DFT results

Task: estimate the r2SCAN result for Sr2NiH4 in Pmmn.
Answer: nearest neighbours (Ni–H) 1.56 Å and nearest neighbours (Sr–H) 2.54 Å

Q: What does r2SCAN+rVV10 give for K2CrAs2 in Ibam?
A: The nearest neighbours (Cr–As) is 2.40 Å and the nearest neighbours (K–As) is 3.34 Å.

Q: What does r2SCAN give for La2Au3Al in Pmm2?
A: The nearest neighbours (Au–Al) is 2.57 Å, the nearest neighbours (Au–Au) is 2.82 Å and the nearest neighbours (La–Au) is 3.19 Å.

Q: What does r2SCAN give for CoNi14Rh in Amm2?
A: The nearest neighbours (Ni–Ni) is 2.45 Å, the nearest neighbours (Co–Ni) is 2.47 Å and the nearest neighbours (Co–Rh) is 2.48 Å.